At the BEEF-vdW level, calcium silicon nitride (CaSiN$_{2}$) (Pbca) shows a calculated min. direct gap of 3.61 eV. As measured, it has an optical gap of 4.16 eV (orthorhombic, approximate value, diffuse reflection spectrum).
According to vdW-DF2, Sm2Ti2O5S2 (I4/mmm) (remark: 4f levels left out) has a calculated min. direct gap of 0.77 eV. When Sm2Ti2O5S2 (I4/mmm) is measured, the band gap is 2.0 eV (approximate value).